DFT results

Task: estimate the r2SCAN ΔSCF on r2SCAN+rVV10 geometries result for a surface Ir atom (bonded to H and 9 Ir, and to Si of the adsorbate; 0.2 Å above the adsorbate-free surface's top heavy atom) beside reacted SiHMe3 (split into C3H9Si (on Ir) and H (on Ir)) on bare Ir(111) (coverage 0.98 per nm²) (remark: its lab check passed, but had no case like this; other products may be lower).
Answer: E$_B$(Ir 4f7/2) (E$_F$ = 0, calibrated to one experimental line) 60.42 eV, Ir 4f7/2 binding energy shift relative to the substrate peak -0.39 eV, Ir 4f7/2 initial-state shift vs. the substrate line -0.57 eV and final-state contribution to the Ir 4f7/2 core-level shift relative to the substrate peak 0.18 eV